reaction Ni(iPr-amd)2* → Ni(iPr-amd)* + iPr-amd* on Al/Ni-terminated NiAl(110) precovered with 3.0 C2H5 per nm², 1.64 nm² cell, iPr-amd: N,N'-diisopropylacetamidinate; rev-vdW-DF2 (remark: the surface itself rearranges; DFT didn't follow the whole path); Ni-N distance in the transition state (breaking bond) 1.99 Å; magnitude of the transition state's imaginary frequency (rigid slab) 53 cm-1; net Bader charge on the adsorbate in the transition state -1.26 e; zero-point correction to the forward barrier 0.00 eV